Computed values

When the (100) surface of Rb3TlAs2 in Ibam is calculated with r2SCAN+rVV10, the ionization potential is 2.39 eV.
When the (100) surface of LaPdBi in F-43m is calculated with r2SCAN+rVV10, the ionization potential is 3.61 eV.
We ran r2SCAN+rVV10 on the RbCaAs (001) surface in P4/nmm and found that its ionization potential is 2.40 eV.
When the rutile SnO$_{2}$ (110) surface in P4$_{2}$/mnm is calculated with r²SCAN, the ionization potential is 7.68 eV. Experimentally, SnO2 (P42/mnm) has an ionisation energy of 7.9 eV (valence band maximum relative to vacuum).
When the CaDy$_{2}$ThS$_{6}$ (101) surface in P2$_{1}$/m is calculated with r²SCAN (remark: 4f levels left out), the ionization potential is 6.06 eV.
When the Sr$_{3}$Zr$_{2}$O$_{7}$ (001) surface in I4/mmm is calculated with r²SCAN, the ionization potential is 4.53 eV.
We ran r2SCAN+rVV10 on the Cs$_{2}$PbB$_{6}$O$_{12}$ (0001) surface in P$\bar{3}$ and found that its ionization potential is 5.63 eV.
When the (001) surface of Cs2YbI2Cl2 in I4/mmm is calculated with r2SCAN+rVV10, the ionization potential is 2.57 eV.
When the (001) surface of CsRbCu4O3 in C2/m is calculated with r2SCAN+rVV10, the ionization potential is 2.08 eV.
We ran r2SCAN+rVV10 on the Na$_{2}$BaCe$_{2}$As$_{4}$ (0001) surface in R$\bar{3}$m and found that its ionization potential is 2.57 eV.
When the BaAl$_{2}$ThN$_{4}$ (100) surface in P2$_{1}$ is calculated with r2SCAN+rVV10, the ionization potential is 2.16 eV.
When the KMgP (001) surface in P4/nmm is calculated with r2SCAN+rVV10, the ionization potential is 2.07 eV.
When the CdI (0001) surface in P$\bar{3}$m1 is calculated with r2SCAN+D4, the ionization potential is 5.96 eV.
We ran r2SCAN+rVV10 on the Li$_{4}$TeI$_{2}$ (0001) surface in P$\bar{3}$m1 and found that its ionization potential is 6.33 eV.
We ran r2SCAN+rVV10 on the Bi$_{2}$O$_{2}$Te (112) surface in I4/mmm and found that its ionization potential is 4.74 eV.
When the K$_{2}$SiP$_{2}$ (100) surface in Ibam is calculated with r2SCAN+rVV10, the ionization potential is 2.53 eV.
We ran r²SCAN on the RhOF (100) surface in P2$_{1}$/c and found that its ionization potential is 5.36 eV.
We ran r2SCAN+rVV10 on the PbBr$_{2}$ (0001) surface in P$\bar{3}$m1 and found that its ionization potential is 7.15 eV.
We ran r2SCAN+rVV10 on the CsLaBe$_{4}$N$_{4}$ (001) surface in P4/mbm and found that its ionization potential is 1.29 eV.
We ran r2SCAN+rVV10 on the CaYCuCl$_{6}$ (001) surface in C2 and found that its ionization potential is 6.03 eV.
When the Tl$_{2}$MgS$_{2}$ (0001) surface in P$\bar{3}$m1 is calculated with r2SCAN+rVV10, the ionization potential is 4.54 eV.
We ran r2SCAN+rVV10 on the CdSb$_{2}$O$_{6}$ (10$\bar{1}$0) surface in P$\bar{3}$1c and found that its ionization potential is 6.51 eV.
We ran r2SCAN+rVV10 on the LiOH (001) surface in P4/nmm and found that its ionization potential is 5.21 eV.
When the LiAcTe$_{2}$ (111) surface in Fm$\bar{3}$m is calculated with r2SCAN+rVV10, the ionization potential is 4.92 eV.
We ran r2SCAN+rVV10 on the CdI2-type MgBr$_{2}$ (0001) surface and found that its ionization potential is 7.73 eV.
When the (0001) surface of CaAlGeH in R-3m is calculated with r2SCAN+rVV10, the ionization potential is 3.13 eV.
When the alpha-HfNBr (001) surface is calculated with r2SCAN+D4, the ionization potential is 6.40 eV.
We ran r2SCAN+rVV10 on the Cd$_{2}$OBr$_{2}$ (0001) surface in P$\bar{3}$m1 and found that its ionization potential is 7.02 eV.
We ran GGA-PBE on the (001) surface of BaCa3Sb2 in P4/nmm and found that its ionization potential is 1.80 eV.
When the Li$_{2}$BeO$_{2}$ (101) surface in I$\bar{4}$2d is calculated with r²SCAN, the ionization potential is 4.45 eV.
We ran r²SCAN on the antifluorite Mg$_{2}$Sn (111) surface and found that its ionization potential is 3.40 eV.
When the Cs$_{3}$Cu$_{5}$O$_{4}$ (100) surface in C2/m is calculated with r2SCAN+rVV10, the ionization potential is 1.95 eV.